Calculated properties

Crystal & Symmetry & System & Theory & Remark & Result \\
\hline
triclinic I8Br3Cl & P1 & - & r2SCAN+D3(BJ) & doubtful & harmonic average of the effective mass of holes over crystal directions 1.050 m₀ \\
tetragonal TaP & I41md & (001) biaxial strain, ε = +0.8% & r2SCAN+SOC & - & V/N 15.9 Å³/atom \\
orthorhombic Ti2Ni5Pd & C222 & - & EAM (force field) & - & VRH shear modulus G 27.84 GPa; Young's modulus E in the Hill approximation 77.82 GPa; maximum zone-centre vibrational frequency of the computational cell 326.3 cm-1; formation energy referenced to the I4/mmm phases of TiPd3 and TiNi3 32.14 meV atom⁻¹; isotropic Poisson ratio (VRH) 0.398; polycrystalline P-wave velocity 4.551 km s⁻¹ \\
cubic V3W5 & Im-3m & (110) biaxial strain, ε = +0.75% & DFT (r2SCAN) & without LO-TO splitting & ω_max(Γ) 302 cm-1 \\